First-principles data

At the DFT (r2SCAN) level, tungsten disilicide in I4/mmm (C11b crystal, stretched in the [110] direction, cell otherwise free to relax) (remark: past the first instability in r2SCAN) shows a volume change at 12.5% tensile strain of 9.9 %, a volume change at 15% tensile strain of 12.0 %, a volume change at 17.5% tensile strain of 14.1 %, a volume change at 20% tensile strain of 16.2 %, a volume change at 22.5% tensile strain of 18.3 % and a volume change at 25% tensile strain of 20.5 %. According to DFT (r2SCAN), an ordered alloy with B on 1 of 32 Si sites in Si in Fd-3m (neutral Si31B cell of symmetry I-43m, in tension along [111], other stresses relaxed) has a volume change at 15% tensile strain of 11.0 %, a volume change at 16.2% tensile strain of 12.2 % and a volume change at 16.9% tensile strain of 12.8 %. At the DFT (r2SCAN) level, Ta in Im-3m (in compression along [111], other stresses relaxed) (remark: past the first instability in r2SCAN) shows a ΔV/V0 at a compressive strain of 10% of -2.4 %, a ΔV/V0 at a compressive strain of 12% of -3.0 %, a ΔV/V0 at a compressive strain of 14% of -4.0 %, a ΔV/V0 at a compressive strain of 16% of -5.1 %, a ΔV/V0 at a compressive strain of 18% of -6.0 % and a ΔV/V0 at a compressive strain of 20% of -7.3 %. At the DFT (r2SCAN) level, gallium nitride in P6_3mc (WZ structure, constant hydrostatic P = 8 GPa, tension ∥ [2-1-10], other σij relaxed, σ and ε referenced to the hydrostatic state at P) shows a volume change at 1% tensile strain of 0.4 %, a volume change at 2.5% tensile strain of 1.1 %, a volume change at 5% tensile strain of 2.1 %, a volume change at 7.5% tensile strain of 2.9 %, a volume change at 10% tensile strain of 3.6 % and a volume change at 12.5% tensile strain of 4.2 %. According to DFT (r2SCAN), indium phosphide in F-43m (pure shear stress on the (001) plane in the [100] direction) (remark: past the peak, where the crystal may have given way) has a change in volume when sheared to 30.6% strain of -9.2 %. At the DFT (r2SCAN) level, tungsten in Im-3m (under uniaxial strain perpendicular to (100), in-plane lattice parameters fixed) (remark: past the first instability in r2SCAN) shows a volume change at 36% tensile strain of 36.0 %. At the DFT (r2SCAN) level, an ordered alloy formed by replacing 1 out of every 8 Ga atoms with Be in gallium arsenide in F-43m (Ga7BeAs8 (F-43m), uncharged cell, stretched in the [111] direction with all other strains free to relax) shows a volume change at 1% tensile strain of 0.6 %, a volume change at 2.5% tensile strain of 1.4 %, a volume change at 5% tensile strain of 2.9 %, a volume change at 7.5% tensile strain of 4.5 %, a volume change at 10% tensile strain of 6.4 % and a volume change at 12.5% tensile strain of 8.4 %. At the DFT (r2SCAN) level, AlN in P63mc (wurtzite structure, in hydrostatic tension) shows a volumetric strain at 12% mean normal strain of 40.5 %, a volumetric strain at 13% mean normal strain of 44.3 %, a volumetric strain at 13.5% mean normal strain of 46.2 % and a volumetric strain at 13.8% mean normal strain of 47.1 %. At the DFT (r2SCAN) level, silica in P3_121 (low-quartz structure, shear plane (10-11), shear direction [-12-10], all other stresses zero) (remark: the indices depend on the axes' setting, which may be turned 180° about c from the usual one) shows a change in volume when sheared to 36.4% strain of -9.4 %, a change in volume when sheared to 38.5% strain of -10.0 % and a change in volume when sheared to 42% strain of -13.3 %. At the DFT (r2SCAN) level, ruthenium aluminide in Pm-3m (pure shear stress on the (112) plane in the [-1-11] direction) shows a change in volume when sheared to 1.4% strain of 0.0 %, a change in volume when sheared to 3.5% strain of 0.1 %, a change in volume when sheared to 7% strain of 0.2 %, a change in volume when sheared to 10.5% strain of 0.5 %, a change in volume when sheared to 14% strain of 0.8 % and a change in volume when sheared to 17.5% strain of 1.2 %. At the DFT (r2SCAN) level, Nb in Im-3m (in shear on (123) along [-1-11], other stresses relaxed) (remark: the structure may change to another form before the highest stress) shows a change in volume when sheared to 2.4% strain of 0.0 %, a change in volume when sheared to 3.5% strain of 0.1 %, a change in volume when sheared to 5.2% strain of 0.1 %, a change in volume when sheared to 7% strain of 0.1 %, a change in volume when sheared to 10.5% strain of 0.3 % and a change in volume when sheared to 14% strain of 0.5 %. At the DFT (r2SCAN) level, titanium nitride in Fm-3m (under uniaxial tension along [210], all other stress components relaxed) (remark: past the first instability in r2SCAN) shows a volume change at 12.5% tensile strain of 7.3 %, a volume change at 15% tensile strain of 8.8 %, a volume change at 17.5% tensile strain of 10.3 % and a volume change at 20% tensile strain of 11.9 %.